Calculated properties

formula	space group	functional	energy of mixing from Sb2SSeTe and Bi2SSeTe in the Pm structure [meV/atom]
BiSbSSeTe	Pm	rev-vdW-DF2	-0.839